Simulation summary

* NbBr4F (space group #82): vdW-DF-cx volume per atom 30.1 Å3/atom
* Fr2CsTe2 (space group #166): r²SCAN+rVV10 volume per atom 51.9 Å3/atom